NiAs-type magnesium selenide | r²SCAN | average QTAIM charge of Mg: 1.69 e | average QTAIM charge of Se: -1.69 e
tetragonal Ba2AuIn4Ge3 (space group P-4m2) | r²SCAN | zz component of the Ba electric-field-gradient tensor in its principal axis system: -2.85 ×10²¹ V/m² | asymmetry parameter of the electric field gradient at Ba: 0.53 | magnitude of e²qQ/h at the Ba site: 16.3 MHz | highest ν_NQR(Ba): 8.50 MHz
Sr3In8 (space group Immm) | r²SCAN | C_abs/V of a small sphere in water (400–700 nm): 15 μm²/μm³ | C_abs/V of a small sphere in water (700–1350 nm): 5.4 μm²/μm³
orthorhombic CsSmMgTe3 (space group Cmcm) | r2SCAN+rVV10 | electron DOS mass m_de: 0.80 m_0 | effective density of states for electrons at T = 300 K: 1.8e+19 cm^-3 | energy offset of the second conduction band from the first: 0.19 eV | effective mass (holes): 0.58 m_0 | m_dh*: 0.96 m_0 | N_v at 300 K: 2.4e+19 cm^-3